Computed values

Compound	Symmetry	Case	Method	Remark	Result
an isolated pair of neutral Xe and Pb atoms	-	lowest electronic state found	scalar-relativistic r2SCAN	-	HOMO energy at 0.4 Å -4.89 eV; HOMO energy at 0.45 Å -4.96 eV; HOMO energy at 0.5 Å -4.77 eV; HOMO energy at 0.6 Å -5.12 eV; HOMO energy at 0.7 Å -2.24 eV; HOMO energy at 0.8 Å -3.29 eV
a-SiO2 with 4.1 surface OH sites per nm²	-	etch step (*O)3SiF + COF2(g) → (*O)2SiF2 + *OCOF (COF2 breaking the Si-O back bond), at the Si that starts bonded to F at 1.58, O at 1.60, O at 1.61 and O at 1.63 Å, whose 1.63 Å bond breaks, 1.45 nm² cell	r2SCAN+rVV10	one patch of a glass that a learned potential made; one site of one small amorphous model; the reference surface relaxed to a lower form; the surface is metastable, as it has a lower form	Si–F distance of the newly created bond at the product geometry 1.58 Å; O–C distance of the newly created bond at the product geometry 1.32 Å
dissociation of NH2* into NH* and H* on the Si-terminated (112) surface of tetragonal MoSi2 precovered with 16.9 Si/nm²	-	1.24 nm² cell	harmonic transition-state theory on RPBE//rev-vdW-DF2	the surface itself rearranges; the layer rearranges into a lower form than its reference; the layer has a lower arrangement that the search missed; may be too fast, as any rise to the separated fragments isn't counted	log10(k_rev/s⁻¹) at 300 °C, per site at unit coverages -4.5
VSi2	P6222, no. 180	off-center O on V's site	DFT (PBEsol)	not checked against measurements	relative formation energy of O (most stable site = 0) under extreme V-rich conditions, at which a native defect forms at no energy cost 2.16 eV; relative formation energy of O (most stable site = 0) under extreme Si-rich conditions, at which a native defect forms at no energy cost 0.00 eV; formation energy relative to the most stable O site, at the midpoint of the chemical potential range 0.00 eV
(3-aminopropyl)triethoxysilane adsorbed on Ru(0001), with a full layer of H in fcc hollows	-	coverage 0.63 per nm², intact	r2SCAN+rVV10	at best metastable, as a reacted form is lower in r2SCAN+rVV10	min. d(N–Ru), adsorbate N to surface Ru 2.33 Å; largest change in carbon-carbon bond length on adsorption 0.015 Å; largest Si-O bond length change upon adsorption -0.011 Å
isolated neutral Ru–W diatomic system	-	lowest electronic state found, head-on collision, by centre-of-mass energy	scalar-relativistic PBE0	not checked against measurements; lacks spin-orbit coupling, which matters here	r_min at 1 eV 1.675 Å; r_min at 3 eV 1.629 Å; r_min at 10 eV 1.518 Å; r_min at 30 eV 1.363 Å; r_min at 100 eV 1.151 Å
bond scission of adsorbed CH3Cl that gives CH3* and Cl* on molybdenum (110)	-	-	harmonic transition-state theory on r2SCAN+rVV10//rev-vdW-DF2	the same calculation in rev-vdW-DF2 missed its lab check on barriers	lg(k_fwd/s⁻¹) at 200 °C 12.2; lg(k_fwd/s⁻¹) at 300 °C 12.4; lg(k_fwd/s⁻¹) at 400 °C 12.6; log10(k_rev/s⁻¹) at 300 °C, per site at unit coverages -11.1; log10 of the reactive sticking coefficient at 300 °C 0.0
an extra Mo atom in amorphous TaN	-	relaxed from the largest voids, mean over sites	RPBE on r2SCAN geometries	the same calculation in r2SCAN missed its lab check; a learned potential made the glass; the glass settled further at some sites; single hops understate the barrier to diffusion	E_m of the easiest single hop 1.72 eV; E_sol at the saddle point of the easiest hop, referenced to bulk Mo 2.71 eV
gas-phase ion-pair formation e⁻ + InF3(OMe2) → InF3⁻ + Me2O⁺ + e⁻	-	-	r2SCAN-D4//ωB97X-D3(BJ)	not checked against measurements	0 K thermochemical limit for the reaction 8.09 eV
one Hf atom on free-standing pristine monolayer 1H-WSe2	-	-	r2SCAN+rVV10	not checked against measurements; the highest hop lies on one face, not in the crossing; assumes that the spin changes freely; a lower state that displaces an atom of the sheet isn't counted	penetration barrier through the sheet from the most stable site 1.46 eV
decomposition CH2NC* → CHNC* + H* over Si-terminated IrSi(011), indexed with b < a < c	-	-	r2SCAN+rVV10//rev-vdW-DF2	the same calculation in rev-vdW-DF2 missed its lab check	activation energy from the adsorbed reactant 0.99 eV
gas-phase dissociation YMe2 → YMe + CH3	-	-	B2GP-PLYP-D3(BJ)//ωB97X-D3(BJ)	not checked against measurements	D_0 2.32 eV
SiF2N(CH3)2* → N(CH3)2* + SiF2* on Si-terminated NbSi2(10-12)	-	-	rev-vdW-DF2	-	N–Si distance in the transition state, breaking bond 2.77 Å; TS imaginary mode frequency with a frozen slab (absolute value) 208 cm^-1; net atomic Bader charges summed over the adsorbate in the transition state -0.82 e; ZPE correction to the forward barrier -0.05 eV
amorphous Al2O3 film surface with an areal OH density of 7.2/nm²	-	Mo(CO)6 adsorbed on a full inhibitor layer of ethanethiol (bound by EtSH + OH* → C2H5S* + H2O; 4.5 per nm²), less one molecule per cell,, 1.11 nm² cell	r2SCAN+rVV10	not checked against measurements; one patch of a glass that a learned potential made; the slab has a lower form	molecular E_ads, negative for exothermic adsorption -0.69 eV
cleavage of iodine from surface-bound SiF3I, with SiF3 and I both staying adsorbed, on TaSi2(10-12) terminated by silicon	-	-	RPBE//rev-vdW-DF2	the reactant is unbound in this method, so this means little	activation energy from the adsorbed reactant 0.54 eV
clean W(110) surface	-	1-hexyne adsorbed, 1.13 nm² cell, gas at 10 Pa	transition-state theory on r2SCAN+rVV10	-	log10 of the equilibrium site occupancy (fraction of sites) by the intact molecule at 250 °C, neglecting reactions 0.0
diamond cubic Si	-	defect pair of a zinc substitutional and carbon in an interstitial position (Zn_Si–C_i), charge -1, spin 1/2, about C2v symmetry	hybrid DFT (HSE06)	a lower, rearranged state exists	integrated spin density summed over all C sites 0.59 electrons; integrated spin density summed over all Si sites 0.40 electrons; integrated spin density summed over all Zn sites 0.01 electrons
clean Ge(001)-2×1, strained by +1.5% in its plane	-	reaction Si2H6(g) → SiH3* + SiH3* (dissociative adsorption; the two halves go to facing atoms of two dimer rows) at whichever two nearby dimer atoms give the lowest path (bare Ge and bare Ge), 2.64 nm² cell	r2SCAN+rVV10	other bonds change too; the product isn't quite the equation's	ZPE contribution to the overall reaction energy, from the separated reactants to the product -0.03 eV
gaseous HfCl(NH2)3⁺	-	doublet, cation of: triamidochlorohafnium	ωB97X-D3(BJ)	-	net atomic charge of hafnium in the Hirshfeld scheme 0.91 e; net atomic charge of chlorine in the Hirshfeld scheme -0.13 e; least positive Hirshfeld partial charge on an amido (NH2) ligand -0.05 e; highest Hirshfeld charge on an NH2 ligand 0.15 e; Hirshfeld ρ_s(Hf) -0.05; Hirshfeld ρ_s(Cl) 0.00
bare (100) face of TiN	-	reaction Ru(chd)(CO)3 → C9H7O3Ru* + H* (by C-H scission, on the surface's metal atoms; Ru(chd)(CO)3 = tricarbonyl(1,3-cyclohexadiene)ruthenium) at a full inhibitor layer of butanethiol (bound by BuSH → C4H9S* + ½ H2; 5.6 per nm²), 1.78 nm² cell	optB88-vdW//r2SCAN+rVV10	not checked against measurements; from a constrained structure, not a true saddle; the inhibitors move aside, over an unknown barrier; the reference layer relaxed to a lower form	energy of the transition state with respect to the separated reactants 5.05 eV; ΔE_TS = E_TS(with inhibitor) − E_TS(without inhibitor), best site on each surface 5.21 eV
a free-standing (011) film of 8 cation layers cut from antipolar orthorhombic (Pbca) ZrO2	-	indexed on a 10.1 × 5.3 × 5.1 Å cell, bare	one-shot HSE06 on r2SCAN+rVV10 orbitals and geometries	not checked against measurements; the k-mesh can miss a band edge	electron affinity E_vac − E_C (bulk E_C, avg. of both faces) 2.08 eV
cleavage of hydrogen from surface-bound CH3CH, with CH3C and H both staying adsorbed, on Al3Ti(110) terminated by aluminum	-	-	RPBE//rev-vdW-DF2	not checked against measurements	energy of reaction with all species adsorbed separately 0.35 eV
polar orthorhombic (Pca2_1) Hf0.5Zr0.5O2, La on 3.12% of cation sites, Ga on 3.12% of cation sites, compensating O vacancies on 1.56% of O sites	-	stress-free, one quasi-random Hf15Zr15LaGaO63 cell, lowest unconstrained path found for polarization reversal in 32 formula units	HSE06 on r2SCAN+rVV10 geometries	the saddle is unconfirmed	theoretical energy band gap (at the transition state) 5.39 eV
gaseous NiCp2	-	-	r2SCAN-D4//ωB97X-D3(BJ)	the singlet is spin-contaminated, so the true gap may be twice this	singlet–triplet gap (E_S − E_T) 33.5 kJ/mol